CdGeBr4Cl2, two-dimensional crystal by PBE (remark: doubtful: it includes the strain energy of another functional's geometry) → alloy formation energy referenced to the corresponding CdGeBr6 and CdGeCl6 sheets 1.517 meV atom⁻¹